crystal; symmetry; case; theory; remark; ⁶⁹Ga nuclear quadrupole coupling eQV_zz/h [MHz]
wurtzite GaN; P63mc, hexagonal; defect pair of a Mn substitutional on Ga and a P substitutional on N (Mn_Ga–P_N), charge +1, spin 3/2, about Cs symmetry, nucleus: Ga with 4 N at 1.92 to 1.98 Å, 2.89 Å from the atom with the most spin, mean of 2 alike; DD-PBE0 on HSE06 geometries; the sign means little, as η is near 1; 15.3